GFN1-xTB (tight binding) predicts that Ru (+1.5% biaxial strain in the (10-10) plane) (remark: without LO-TO splitting) has a top zone-centre optical mode of 159 1/cm.